Within r2SCAN+D3(BJ), H3KNa2 (Immm) is found to have a me* of 0.76 m0.
Within PET-MAD-S 1.6 (machine-learned potential), Ti2MoAlN2 (Imm2) is found to have a bulk modulus B0 of 203 GPa.